First-principles data

bare Mo(110), C atom (in CH3O; bonded to 3 H and O) of reacted Si(nPr)(OMe)3 (split into C5H13O2Si (on Mo) and CH3O (on Mo)), coverage 0.65 per nm²
functional: PBEsol ΔSCF on r2SCAN+rVV10 geometries
remark: not checked against measurements; other products may be lower
core-level C 1s binding-energy shift (relative to C bonded to 3 H and O in gaseous Si(nPr)(OMe)3, a mean over 3 such atoms, after adding the adsorbate-free surface's work function): -1.31 eV

bare W(110), C atom (bonded to 2 H, C and Ru, and to W of the surface) of intact adsorbed RuCpEt(CO)2, coverage 0.88 per nm²
functional: PBEsol ΔSCF on r2SCAN+rVV10 geometries
remark: not checked against measurements
core-level C 1s binding-energy shift (relative to C bonded to 2 H, C and Ru in gaseous RuCpEt(CO)2, after adding the adsorbate-free surface's work function): -0.50 eV

Si(100)-(2×1) with every dimer capped by one OH and one H, the OH groups aligned on one side of the row, C atom (bonded to 2 H, N and C; one of 4 alike) of intact adsorbed Hf(NEtMe)4, at a coverage of 0.42/nm²
functional: HSE06 ΔSCF on r2SCAN+rVV10 geometries
remark: not checked against measurements; the surface is metastable, as it has a lower form; at best metastable, as a reacted form is lower
XPS chemical shift of C 1s vs. C bonded to 2 H, N and C in Hf(NEtMe)4(g): -0.75 eV

diamond(100)-2×1, clean, symmetric-dimer model, C atom (in C2H5O; bonded to 2 H, O and C) of reacted EtOH (split into C2H5O (on C) and H (on C)), at a coverage of 0.99/nm²
functional: PBEsol ΔSCF on r2SCAN+rVV10 geometries
remark: not checked against measurements; other products may be lower
C 1s binding energy shift relative to gas-phase C2H5OH (C bonded to 2 H, O and C): -0.74 eV

clean (0001)-oriented α-Al2O3 surface, C atom (bonded to 3 H and N; C-N 1.45 Å; one of 8 alike) of intact adsorbed Ta(NMe2)5, at a coverage of 0.73/nm²
functional: PBEsol ΔSCF on r2SCAN+rVV10 geometries
remark: not checked against measurements; partly dissociated, with a bond stretched by over 18%; at best metastable, as a reacted form is lower
core-level C 1s binding-energy shift relative to C bonded to 3 H and N in gaseous Ta(NMe2)5: -0.04 eV

bare β-Si3N4(0001), C atom (in C3H7O; bonded to H, O and 2 C) of reacted AlMe2(OiPr) (split into Al (on N), 2 × CH3 (on Si) and C3H7O (on Si)), coverage 0.67 per nm²
functional: PBEsol ΔSCF on r2SCAN+rVV10 geometries
remark: not checked against measurements; the surface is metastable, as it has a lower form; other products may be lower
ΔE_B(C 1s) relative to C bound to H, O and 2 C in the free Me2Al(OiPr) molecule: 0.29 eV

CH3-terminated amorphous SiO2 (4.1 Si-CH3 nm⁻²), C atom (in a molecule with no bond to the surface; bonded to 3 H and N; one of 6 alike) of intact adsorbed HfCp(NMe2)3, at a coverage of 0.69/nm²
functional: HSE06 ΔSCF on r2SCAN+rVV10 geometries
remark: not checked against measurements; one small patch, and a learned potential made the glass
C 1s CLS (reference: C bonded to 3 H and 1 N in CpHf(NMe2)3 gas): -0.85 eV

hydroxylated anatase TiO2 (001) facet with 4.7 singly coordinated OH groups per nm², C atom (in C2H6Al; bonded to 3 H and Al; C-Al 1.95 Å) of the adsorbed product of the step O-H* + AlMe3 → O-AlMe2* + CH4, at a coverage of 0.78/nm²
functional: HSE06 ΔSCF on r2SCAN+rVV10 geometries
remark: not checked against measurements; the real surface's full reconstruction is left out; the product may have lower forms
C 1s core-level shift (CLS) referenced to C coordinated by 3 H and Al in the free AlMe3 molecule: -1.41 eV